| compound | system | functional | share of the mode's kinetic energy (on the defect's F) | share of the mode's kinetic energy (on an S 2.35 Å from the defect's F) | share of the mode's kinetic energy (on a nearby Ga, the higher in share of 2 such) | share of the mode's kinetic energy (on a Ga 1.98 Å from the defect's F, the higher in share of 2 such) | share of the mode's kinetic energy (on a Ga 1.98 Å from the defect's F, the lower in share of 2 such) | share of the mode's kinetic energy (on a nearby Ga, the lower in share of 2 such) |
|---|---|---|---|---|---|---|---|---|
| GaN | S_N–F_i pair, charge 0, Cs symmetry, local vibrational mode: the 5th highest of 7, in a phonon gap | r2SCAN meta-GGA | 0.42 | 0.27 | 0.08 | 0.04 | 0.04 | 0.03 |